{"compound": "NiGe", "space_group": "F-43m", "method": "RPA@r²SCAN", "relative energy E_rel (reference: P213 structure) [meV atom⁻¹]": 538.0}